| Crystal | Space group | System | Functional | ²⁷Al CQ [MHz] | Asymmetry parameter η | ∫(ρ↑ − ρ↓) dV over the atom's Voronoi cell [electrons] | Local s-channel spin population (PAW-sphere projection) [electrons] | l = 1 component of the spin population in the atom's PAW sphere [electrons] | Atomic d spin population ρd (PAW sphere) [electrons] |
|---|---|---|---|---|---|---|---|---|---|
| wurtzite AlN | P63mc | Mg on Al's site next to Ti on Al's site, charge +1, spin 1/2, about Cs symmetry, nucleus: Al with 4 N at 1.87 to 1.91 Å, 1.91 Å from the atom with the most spin, mean of 2 alike | DFT-HSE06 | 5.81 | 0.44 | -0.004 | -0.003 | -0.005 | 0.004 |